Computed values

When Mg on Si's site next to vanadium (V, which isn't a vacancy) on Si's site in 4H-SiC in P63mc (4H polytype, charge -2, spin 1/2, on the quasi-cubic site of Si and the quasi-cubic site of Si, about C1 symmetry, nucleus: Si with 4 C at 1.82 to 1.90 Å, 3.05 Å from the atom with the most spin) is calculated with PBEsol on HSE06 geometries, the Voronoi spin population of the atom is 0.006 electrons.

When the W-C pair (W_Hf–C_O) in monoclinic hafnium oxide in P21/c, no. 14 (charge +1, spin 1/2, on the O site with 4 Hf at a mean 2.20 Å, about C1 symmetry, nucleus: W with 6 O at 1.89 to 2.25 Å and 1 C at 1.91 Å, part of the defect, 1.91 Å from the atom with the most spin) is calculated with r2SCAN on HSE06 geometries (remark: this charge is never the stable one), the Voronoi spin population of the atom is -0.008 electrons.

When the Sn-S pair (Sn_Si–S_Si) in silicon-I (charge +1, spin 1/2, about C3v symmetry, nucleus: Si with 3 Si at 2.34 to 2.35 Å and 1 S at 2.41 Å, with the most spin, mean of 3 alike) is calculated with DFT-HSE06 (remark: probably depends on the cell's size), the Voronoi spin population of the atom is 0.119 electrons, the l = 0 projected spin population in the atom's PAW sphere is 0.004 electrons, the atomic p spin population ρ_p (PAW sphere) is 0.040 electrons and the d-projected spin magnetization within the atom's PAW sphere is 0.001 electrons.

When F on O's site next to Ga on Hf's site in HfZrO4 in Pc (polar orthorhombic phase, Hf and Zr in alternate (001) planes, charge -1, spin 1/2, on the O site with 2 Hf and 1 Zr at a mean 2.11 Å, about C1 symmetry, nucleus: Hf with 7 O at 2.04 to 2.26 Å, 3.5 Å from the atom with the most spin) is calculated with DD-PBE0 on HSE06 geometries (remark: this charge is never the stable one), the Voronoi spin population of the atom is 0.006 electrons.